First-principles data

DD-PBE0 on HSE06 geometries run on 4H-SiC, substitutional gold impurity at the silicon site, 4H polytype, charge -1, spin 1, on the hexagonal site of Si, about Cs symmetry, nucleus: Si with 4 C at 1.82 to 1.89 Å, 3.16 Å from the atom with the most spin (remark: the ground state is unsure; the isotropic part lacks core polarization) finished: ²⁹Si a_iso = 6.86 MHz, ²⁹Si anisotropic hyperfine parameter b (with A∥ = a + 2b) = 0.20 MHz